−3% strained C-terminated 3C-SiC(111) surface functionalized with ⅔ CN and ⅓ As; our DFT code (LDA) (remark: counted from the hydrogen-terminated face); added surface stress -5.96 N/m
C-face 3C-SiC(111) with a mixed termination of 1/3 CH3, 1/3 CN and 1/3 H under +0.8% strain; PBEsol (remark: counted from the hydrogen-terminated face); added surface stress -0.349 N/m
Ge(111) terminated with 2/3 CH3 and 1/3 H under +2.5% strain; PBEsol (remark: counted from the hydrogen-terminated face); added surface stress 0.00994 N/m
H/SH-modified (111) diamond (θ_H = 2/3, θ_SH = 1/3); VASP (PBE) (remark: counted from the hydrogen-terminated face); added surface stress -1.41 N/m
⅓ As + ⅓ OH + ⅓ Sb on Si(111) at +1.4% strain; PBEsol (remark: counted from the hydrogen-terminated face); added surface stress 0.299 N/m
CH3 on Si(111) at +0.5% strain; PBEsol (remark: counted from the hydrogen-terminated face); added surface stress -0.0361 N/m
silicon (111) functionalized with a 2:1 mixed monolayer of hydrogen and SH; PBEsol (remark: counted from the hydrogen-terminated face); added surface stress 0.109 N/m
−3% strained C-terminated 3C-SiC(111) surface functionalized with ⅔ CN and ⅓ P; VASP (PBE) (remark: counted from the hydrogen-terminated face); added surface stress -5.38 N/m